Calculated properties

α-quartz silica, Ga–Li defect pair (Ga<sub>Si</sub>–Li<sub>i</sub>), charge -1, spin 1/2, about C1 symmetry, nucleus: Li with 4 O at 1.80 to 2.05 Å and 1 Si at 2.63 Å, part of the defect, 2.74 Å from the atom with the most spin | DD-PBE0 on HSE06 geometries (remark: this charge is never the stable one) | isotropic hyperfine constant a(⁷Li) 1.18 MHz | lithium-7 axial hyperfine parameter (A∥ − a<sub>iso</sub>)/2 0.93 MHz | e²qQ/h for ⁷Li -0.22 MHz | local spin population from Voronoi analysis 0.004 electrons